zinc-blende CdTe (No. 216) | r2SCAN+rVV10 | electrons per atom (filled shells, Cd 4d): 10 | band centre from the valence band top (filled shells, Cd 4d): -8.31 eV | electrons per atom (filled shells, Te 5s): 1.9 | band centre from the valence band top (filled shells, Te 5s): -10.76 eV | electrons per atom (filled shells, Te 5p): 5.1 | band centre from the valence band top (filled shells, Te 5p): -1.99 eV
scandium zinc antimonide Sc5Zn2Sb (No. 140) | r²SCAN | electrons per atom (filled shells, Sc 3d): 2.0 | band centre from the Fermi level (filled shells, Sc 3d): -1.47 eV | electrons per atom (filled shells, Zn 3d): 9.9 | band centre from the Fermi level (filled shells, Zn 3d): -7.32 eV | electrons per atom (filled shells, Sb 5s): 1.6 | band centre from the Fermi level (filled shells, Sb 5s): -10.27 eV
intermetallic Ba2CuGa5 (No. 63) | r²SCAN | electrons per atom (filled shells, Ga 4p): 2.4 | band centre from the Fermi level (filled shells, Ga 4p): -2.50 eV
LiCo(CO3)(PO4) (P21) | r2SCAN+U | electrons per atom (filled shells, Co 3d): 6.9 | band centre from the valence band top (filled shells, Co 3d): -3.47 eV | electrons per atom (filled shells, C 2p): 1.4 | band centre from the valence band top (filled shells, C 2p): -5.56 eV | electrons per atom (filled shells, P 3p): 1.0 | band centre from the valence band top (filled shells, P 3p): -5.18 eV
La2AlSi3 (Imm2) | r²SCAN | electrons per atom (filled shells, Si 3p): 2.8 | band centre from the Fermi level (filled shells, Si 3p): -3.53 eV
intermetallic Sr2AgZn4In3 (No. 115) | r²SCAN | electrons per atom (filled shells, In 5p): 3.3 | band centre from the Fermi level (filled shells, In 5p): -2.18 eV
rubidium nickel cobalt chloride RbNiCoCl6 (No. 149) | r2SCAN+U+rVV10 | electrons per atom (filled shells, Rb 4p): 6.0 | band centre from the valence band top (filled shells, Rb 4p): -8.95 eV | electrons per atom (filled shells, Ni 3d): 8.3 | band centre from the valence band top (filled shells, Ni 3d): -2.86 eV | electrons per atom (filled shells, Co 3d): 7.3 | band centre from the valence band top (filled shells, Co 3d): -2.52 eV
Nd3CuGeSe7 (No. 173) | r2SCAN+rVV10 | electrons per atom (filled shells, Nd 5d): 1.9 | electrons per atom (filled shells, Cu 3d): 9.7 | band centre from the valence band top (filled shells, Cu 3d): -1.74 eV | electrons per atom (filled shells, Ge 4s): 1.3 | band centre from the valence band top (filled shells, Ge 4s): -9.76 eV | electrons per atom (filled shells, Ge 4p): 2.2
strontium scandium aluminum oxide Sr3ScAl2O8 (No. 15) | r²SCAN | electrons per atom (filled shells, Sc 3d): 1.2 | band centre from the valence band top (filled shells, Sc 3d): -2.36 eV | electrons per atom (filled shells, Al 3p): 0.7 | band centre from the valence band top (filled shells, Al 3p): -2.66 eV | electrons per atom (filled shells, O 2p): 5.2 | band centre from the valence band top (filled shells, O 2p): -1.74 eV
bismuth ruthenium oxide Bi2RuO6 (No. 136) | r²SCAN | electrons per atom (filled shells, O 2p): 4.9 | band centre from the Fermi level (filled shells, O 2p): -3.66 eV
BaMg2ZnGa (I4mm) | r²SCAN | electrons per atom (filled shells, Ba 5p): 6.0 | band centre from the Fermi level (filled shells, Ba 5p): -13.59 eV | electrons per atom (filled shells, Zn 3d): 10 | band centre from the Fermi level (filled shells, Zn 3d): -7.21 eV | electrons per atom (filled shells, Ga 4s): 1.7 | band centre from the Fermi level (filled shells, Ga 4s): -5.85 eV
C12H13NO4S (No. 2) | r2SCAN+rVV10 | electrons per atom (filled shells, C 2p): 2.8 | band centre from the valence band top (filled shells, C 2p): -4.91 eV | electrons per atom (filled shells, H 1s): 0.7 | band centre from the valence band top (filled shells, H 1s): -5.59 eV | electrons per atom (filled shells, O 2p): 4.6 | band centre from the valence band top (filled shells, O 2p): -3.85 eV
Sc2Hf2Rh3 (R-3m) | r²SCAN | electrons per atom (filled shells, Sc 3d): 1.7 | band centre from the Fermi level (filled shells, Sc 3d): -2.00 eV | electrons per atom (filled shells, Hf 5d): 2.9 | band centre from the Fermi level (filled shells, Hf 5d): -2.94 eV | electrons per atom (filled shells, Rh 4d): 8.3 | band centre from the Fermi level (filled shells, Rh 4d): -3.22 eV
protactinium iron hydride PaFeH6 (No. 166) | r²SCAN | electrons per atom (filled shells, Pa 6d): 2.5 | band centre from the valence band top (filled shells, Pa 6d): -5.32 eV | electrons per atom (filled shells, Pa 5f): 1.9 | band centre from the valence band top (filled shells, Pa 5f): -1.54 eV | electrons per atom (filled shells, Fe 3d): 7.0 | band centre from the valence band top (filled shells, Fe 3d): -2.44 eV
cesium silver vanadium selenide CsAg2VSe4 (No. 40) | r2SCAN+rVV10 | electrons per atom (filled shells, Cs 5p): 6.0 | band centre from the valence band top (filled shells, Cs 5p): -8.36 eV | electrons per atom (filled shells, Ag 4d): 9.7 | band centre from the valence band top (filled shells, Ag 4d): -4.01 eV | electrons per atom (filled shells, V 3d): 3.8 | band centre from the valence band top (filled shells, V 3d): -2.55 eV
Pd3Pt4Au2 (P3m1) | r²SCAN | electrons per atom (filled shells, Pd 4d): 9.3 | band centre from the Fermi level (filled shells, Pd 4d): -2.46 eV | electrons per atom (filled shells, Pt 5d): 8.9 | band centre from the Fermi level (filled shells, Pt 5d): -3.05 eV | electrons per atom (filled shells, Au 5d): 9.7 | band centre from the Fermi level (filled shells, Au 5d): -4.15 eV
intermetallic CuAu6 (No. 166) | r²SCAN | electrons per atom (filled shells, Cu 3d): 9.8 | band centre from the Fermi level (filled shells, Cu 3d): -2.28 eV | electrons per atom (filled shells, Au 5d): 9.8 | band centre from the Fermi level (filled shells, Au 5d): -4.37 eV
intermetallic FeCo15Ni4 (No. 123) | r²SCAN | electrons per atom (filled shells, Fe 3d): 6.7 | band centre from the Fermi level (filled shells, Fe 3d): -3.01 eV | electrons per atom (filled shells, Co 3d): 7.7 | band centre from the Fermi level (filled shells, Co 3d): -2.99 eV | electrons per atom (filled shells, Ni 3d): 8.8 | band centre from the Fermi level (filled shells, Ni 3d): -2.38 eV
Fr4BiSbCl12 (No. 123) | r2SCAN+rVV10 | electrons per atom (filled shells, Cl 3p): 5.5 | band centre from the valence band top (filled shells, Cl 3p): -2.43 eV
Cs2Ac2Ti3O10 (I4/mmm) | r²SCAN | electrons per atom (filled shells, Ti 3d): 2.0 | band centre from the valence band top (filled shells, Ti 3d): -2.72 eV | electrons per atom (filled shells, O 2p): 4.9 | band centre from the valence band top (filled shells, O 2p): -1.85 eV
BaAu11Zn (C2/m) | r²SCAN | electrons per atom (filled shells, Ba 5p): 6.0 | band centre from the Fermi level (filled shells, Ba 5p): -13.50 eV | electrons per atom (filled shells, Au 5d): 9.8 | band centre from the Fermi level (filled shells, Au 5d): -4.35 eV | electrons per atom (filled shells, Zn 3d): 10 | band centre from the Fermi level (filled shells, Zn 3d): -7.67 eV
intermetallic BaAg2In6 (No. 123) | r²SCAN | electrons per atom (filled shells, In 5p): 2.0 | band centre from the Fermi level (filled shells, In 5p): -3.24 eV
nickel iridium gallium silicide Ni4Ir2GaSi (No. 115) | r²SCAN | electrons per atom (filled shells, Ni 3d): 8.8 | band centre from the Fermi level (filled shells, Ni 3d): -2.23 eV | electrons per atom (filled shells, Ir 5d): 8.1 | band centre from the Fermi level (filled shells, Ir 5d): -3.55 eV | electrons per atom (filled shells, Ga 4s): 1.2 | band centre from the Fermi level (filled shells, Ga 4s): -7.91 eV
C9H10ClNO2 (No. 2) | r2SCAN+rVV10 | electrons per atom (filled shells, N 2p): 3.4 | band centre from the valence band top (filled shells, N 2p): -7.16 eV | electrons per atom (filled shells, Cl 3p): 5.7 | band centre from the valence band top (filled shells, Cl 3p): -1.17 eV